Computed values

- orthorhombic Mg₂Y₄Ge₃Sb (space group Amm2): DFT-PBEsol mean distance from Sb to its nearest neighbour 2.689 Å